DFT results

* ordered Si$_{0.5}$Ge$_{0.5}$ (11$\bar{2}$0) surface (R$\bar{3}$m), 5.9 Å film with H-terminated surfaces: DFT-PBEsol conduction band minimum below the vacuum level 3.29 eV
* Fe$_2$AsCl (P4mm), nanosheet, 2 monolayers: PBE+D3(BJ) magnetization M 1.19 Bohr magnetons per atom
* TiTaGe$_2$Si$_2$ (100) surface (C2), 6.4 Å thin film: DFT-PBEsol mean density of states in a window of roughly ±0.2 eV centred on E$_F$ 0.567 states/eV per atom
* PtAl$_4$ (I4/m): DFT-PBE mean density of states in a window of roughly ±0.2 eV centred on E$_F$ 0.378 states/eV per atom